Calculated properties

CaGa$_2$O$_4$ (Pnma, No. 62), (010)-oriented surface | DFT (PBEsol) | surface energy σ 1.09 J/m2
TlSb2I3 (C2/m), (201) surface | r2SCAN+rVV10 | surface energy σ 0.17 J/m2
NdInO$_3$ (P6$_3$cm, No. 185), (21-30)-oriented surface | r2SCAN+rVV10 | surface energy σ 1.22 J/m2
BeCdZn$_2$P$_4$ (Pc, No. 7), (100)-oriented surface | DFT (r2SCAN) | surface energy σ 0.62 J/m2
HfTa$_2$N (Immm, No. 71), (010)-oriented surface | r2SCAN+rVV10 | surface energy σ 2.38 J/m2
Lu$_5$Zr$_3$Co$_{16}$ (P-4m2, No. 115), (001)-oriented surface | DFT (r2SCAN) | surface energy σ 1.90 J/m2
HgZn$_3$Sb$_8$ (P2$_1$, No. 4), (103)-oriented surface | r2SCAN+rVV10 | surface energy σ 0.54 J/m2
Li$_4$ZnGa$_2$ (Cmcm, No. 63), (110)-oriented surface | DFT (r2SCAN) | surface energy σ 0.79 J/m2
Ag$_6$Ge$_6$Sb$_5$AsSe$_{18}$ (P1, No. 1), (001)-oriented surface | DFT (r2SCAN) (remark: may be polar) | surface energy σ 0.26 J/m2
Na6LaSb3 (Immm), (132) surface | DFT (r2SCAN) | surface energy σ 0.38 J/m2
Ni$_7$O$_8$ (Fm-3m, No. 225), (210)-oriented surface | DFT (r2SCAN) (remark: may be polar) | surface energy σ 1.69 J/m2
PbTa$_2$O$_6$ (R-3m, No. 166), (13-41)-oriented surface | DFT (r2SCAN) (remark: perhaps lowered by a distortion) | surface energy σ 0.98 J/m2